Computed values

We ran HSE06 on cubic GaO (No. 216) (remark: doubtful: it includes the strain energy of another functional's geometry) and found that its energy relative to the Immm phase is 677.8 meV per atom.